Computed values

Compound & Case & Method & Remark & log10 k_ads→TS (s⁻¹) at 25 °C, adsorbed state as reactant & log10 k_ads→TS (s⁻¹) at 250 °C, adsorbed state as reactant & log10 k_ads→TS (s⁻¹) at 600 °C, adsorbed state as reactant \\
\hline
silanol-terminated alpha-cristobalite SiO2 (101) surface, 4.9 OH nm⁻², all single silanols & etch step (*O)3Si(OH) + HF(g) + HF(g) → (*O)3SiF + HF(g) + H2O(g) (HF replacing OH, with a second HF as the proton's relay), A = 1.63 nm² per surface cell & transition-state theory on rev-vdW-DF2//r²SCAN+rVV10 & r2SCAN+rVV10 missed its lab check on barriers; the products lie above the transition state & -3.0 & 3.3 & 6.6 \\